According to PBEsol, neutral interstitial P in In3GaP2As2 [Pm, #6] (32-site supercell, all Δμ = 0 relative to the elemental phases) has a formation energy of 1.69 eV.
According to MACE-MPA-0 (machine-learned potential), the neutral Os vacancy in TiOsP [P31m, #157] (27-site supercell, all Δμ = 0 relative to the elemental phases) has a formation energy of 0.90 eV.
At the r2SCAN level, the neutral Br vacancy in CuAgBr2 [P-4m2, #115] (32-site supercell, all Δμ = 0 relative to the elemental phases) shows a formation energy of 2.19 eV.
According to PET-OMAD-S (machine-learned potential), neutral interstitial N in TiHfCN [R3m, #160] (28-site supercell, all Δμ = 0 relative to the elemental phases) has a formation energy of 2.65 eV.
According to PET-OMat-S (machine-learned potential), the neutral Cu vacancy in KCuO [I4/mmm, #139] (36-site supercell, all Δμ = 0 relative to the elemental phases) has a formation energy of 1.08 eV.
At the PBEsol level, a neutral O interstitial in graphite (C) [P63/mmc] (36-atom cell, from the pure elements) (remark: doubtful: it includes the strain energy of another functional's geometry) shows a formation energy of 2.34 eV.
At the r2SCAN level, the neutral Y vacancy in Y2AlSi2 [C2/m, #12] (in-plane strain: +1.5% biaxial, plane: (001), cell size: 35 atoms, μi = μi(pure element)) (remark: doubtful: it includes the strain energy of another functional's geometry) shows a formation energy of 4.17 eV.
At the SevenNet-0 (machine-learned potential) level, neutral interstitial I in SbSeI (antimony selenoiodide) [Pnma, #62] (24-site supercell, all Δμ = 0 relative to the elemental phases) (remark: doubtful: it includes the strain energy of another functional's geometry) shows a formation energy of 1.69 eV.
At the PBEsol level, a neutral Al-on-Sb antisite in In2Al2As3Sb [R3m, #160] (32-site supercell, all Δμ = 0 relative to the elemental phases) shows a formation energy of 0.99 eV.
At the PET-OMat-S (machine-learned potential) level, a neutral Ga vacancy (site 2 of 2) in defect chalcopyrite ZnGa2Te4 [I-4] (35-atom cell, from the pure elements) shows a formation energy of 2.05 eV.
At the PBE level, the neutral Co vacancy in PtCo2Si6 [Immm, #71] (36-site supercell, all Δμ = 0 relative to the elemental phases) shows a formation energy of 2.81 eV.
At the r2SCAN+D3(BJ) level, the neutral H vacancy in LiF2H [R-3m, #166] (-2% biaxial epitaxial strain on (0001) (ordered-phase indexing), 32-atom simulation cell, elemental phases as reference) (remark: doubtful: it includes the strain energy of another functional's geometry) shows a formation energy of 4.09 eV.
According to PET-OMat-S+D3(BJ) (machine-learned potential), the neutral S vacancy (site 1 of 3) in MoSSe [Cm, #8] (27-site supercell, all Δμ = 0 relative to the elemental phases) has a formation energy of 3.40 eV.
According to PBEsol, a neutral As-on-Cd antisite in CdAs2 (cadmium diarsenide) [I4122, #98] (24-atom supercell, Cd-rich conditions) has a formation energy of 1.66 eV.
According to PBEsol, the neutral Mn vacancy in β-manganese dioxide [P42/mnm, #136] (24-atom supercell, O-rich conditions) has a formation energy of 2.01 eV.
According to MACE-MPA-0+D3(BJ) (machine-learned potential), neutral interstitial S in SnSSe [P63mc, #186] (+1.6% biaxial epitaxial strain on (0001) (ordered-phase indexing), 24-atom simulation cell, elemental phases as reference) has a formation energy of 0.85 eV.